r2SCAN+rVV10 predicts that CsAt2 (I4/mmm) has a Cs 5p PDOS per atom integrated over occupied states of 6.0, a mean energy of the filled cesium 5p states measured from the valence band edge of -7.88 eV, an At 6p PDOS per atom integrated over occupied states of 5.4 and a mean energy of the filled astatine 6p states measured from the valence band edge of -1.33 eV.
r2SCAN+rVV10 predicts that C14H42CdN4O16 (C2) has a C 2p PDOS per atom integrated over occupied states of 2.6, a mean energy of the filled carbon 2p states measured from the valence band edge of -4.88 eV, an O 2p PDOS per atom integrated over occupied states of 4.9 and a mean energy of the filled oxygen 2p states measured from the valence band edge of -3.56 eV.
DFT-r2SCAN gives the Nb-Ru-In compound Nb2Ru3In (P4/mmm) an In 5p PDOS per atom integrated over occupied states of 2.1 and a barycentre of the filled part of the In 5p band referenced to the Fermi energy of -4.16 eV.
DFT-r2SCAN gives AlNb3(AsO4)6 (R3) an As 4p PDOS per atom integrated over occupied states of 1.1, a mean energy of the filled arsenic 4p states measured from the valence band edge of -4.80 eV, an O 2p PDOS per atom integrated over occupied states of 4.9 and a mean energy of the filled oxygen 2p states measured from the valence band edge of -2.40 eV.
DFT-r2SCAN predicts that the Ti-Ta-Mo-Ru compound TiTaMoRu (F-43m) has a Ti 3d PDOS per atom integrated over occupied states of 2.8, a barycentre of the filled part of the Ti 3d band referenced to the Fermi energy of -1.82 eV, a Ta 5d PDOS per atom integrated over occupied states of 3.9, a barycentre of the filled part of the Ta 5d band referenced to the Fermi energy of -2.46 eV, a Mo 4d PDOS per atom integrated over occupied states of 5.5 and a barycentre of the filled part of the Mo 4d band referenced to the Fermi energy of -1.85 eV.
DFT-r2SCAN predicts that Hf5TaRu6 (Immm) has a Hf 5d PDOS per atom integrated over occupied states of 2.9, a barycentre of the filled part of the Hf 5d band referenced to the Fermi energy of -3.41 eV, a Ta 5d PDOS per atom integrated over occupied states of 3.7, a barycentre of the filled part of the Ta 5d band referenced to the Fermi energy of -3.58 eV, a Ru 4d PDOS per atom integrated over occupied states of 7.3 and a barycentre of the filled part of the Ru 4d band referenced to the Fermi energy of -3.28 eV.
r2SCAN+rVV10 gives C14H18Cl2N2O2Ti (Cc) a C 2p PDOS per atom integrated over occupied states of 2.9, a mean energy of the filled carbon 2p states measured from the valence band edge of -4.36 eV, an O 2p PDOS per atom integrated over occupied states of 4.7, a mean energy of the filled oxygen 2p states measured from the valence band edge of -2.78 eV, a Cl 3p PDOS per atom integrated over occupied states of 5.5 and a mean energy of the filled chlorine 3p states measured from the valence band edge of -1.11 eV.
DFT-r2SCAN gives SrP2O6 (P-1) a P 3p PDOS per atom integrated over occupied states of 1.1, a mean energy of the filled phosphorus 3p states measured from the valence band edge of -5.46 eV, an O 2p PDOS per atom integrated over occupied states of 5.0 and a mean energy of the filled oxygen 2p states measured from the valence band edge of -2.62 eV.
DFT-r2SCAN predicts that the Pd-Pt-Sn compound PdPtSn2 (P21/m) has a Sn 5p PDOS per atom integrated over occupied states of 2.4 and a barycentre of the filled part of the Sn 5p band referenced to the Fermi energy of -3.76 eV.
DFT-r2SCAN gives Hf3Co2Ru (P4/mmm) a Hf 5d PDOS per atom integrated over occupied states of 3.1, a barycentre of the filled part of the Hf 5d band referenced to the Fermi energy of -2.74 eV, a Co 3d PDOS per atom integrated over occupied states of 7.8, a barycentre of the filled part of the Co 3d band referenced to the Fermi energy of -2.51 eV, a Ru 4d PDOS per atom integrated over occupied states of 7.4 and a barycentre of the filled part of the Ru 4d band referenced to the Fermi energy of -2.85 eV.
DFT-r2SCAN gives CaZrGeO5 (P-1) a Zr 4d PDOS per atom integrated over occupied states of 1.7, a mean energy of the filled zirconium 4d states measured from the valence band edge of -2.74 eV, a Ge 4s PDOS per atom integrated over occupied states of 0.5, a mean energy of the filled germanium 4s states measured from the valence band edge of -6.64 eV, a Ge 4p PDOS per atom integrated over occupied states of 1.0 and a mean energy of the filled germanium 4p states measured from the valence band edge of -3.83 eV.
DFT-r2SCAN gives the Y-Zn-Al compound Y5Zn4Al (P4/mmm) an Y 4d PDOS per atom integrated over occupied states of 2.4, a barycentre of the filled part of the Y 4d band referenced to the Fermi energy of -1.77 eV, a Zn 3d PDOS per atom integrated over occupied states of 9.9, a barycentre of the filled part of the Zn 3d band referenced to the Fermi energy of -7.20 eV, an Al 3p PDOS per atom integrated over occupied states of 2.4 and a barycentre of the filled part of the Al 3p band referenced to the Fermi energy of -1.95 eV.
r2SCAN+rVV10 gives C12H10N2S2Sn (P-1) a Sn 5p PDOS per atom integrated over occupied states of 1.5, a mean energy of the filled tin 5p states measured from the valence band edge of -3.51 eV, a C 2p PDOS per atom integrated over occupied states of 2.9, a mean energy of the filled carbon 2p states measured from the valence band edge of -4.33 eV, a S 3p PDOS per atom integrated over occupied states of 3.4 and a mean energy of the filled sulfur 3p states measured from the valence band edge of -3.35 eV.
DFT-r2SCAN gives the Sc-Hf-Rh compound Sc4HfRh5 (P4/mmm) a Sc 3d PDOS per atom integrated over occupied states of 1.8, a barycentre of the filled part of the Sc 3d band referenced to the Fermi energy of -2.84 eV, a Hf 5d PDOS per atom integrated over occupied states of 2.9, a barycentre of the filled part of the Hf 5d band referenced to the Fermi energy of -3.52 eV, a Rh 4d PDOS per atom integrated over occupied states of 8.4 and a barycentre of the filled part of the Rh 4d band referenced to the Fermi energy of -3.16 eV.
DFT-r2SCAN gives SnSrSe2F (P4/nmm) a F 2p PDOS per atom integrated over occupied states of 5.8 and a barycentre of the filled part of the F 2p band referenced to the Fermi energy of -5.00 eV.
r2SCAN+U gives Bi6CoO16S2 (C2) a S 3p PDOS per atom integrated over occupied states of 1.2, a mean energy of the filled sulfur 3p states measured from the valence band edge of -7.31 eV, an O 2p PDOS per atom integrated over occupied states of 5.0 and a mean energy of the filled oxygen 2p states measured from the valence band edge of -3.47 eV.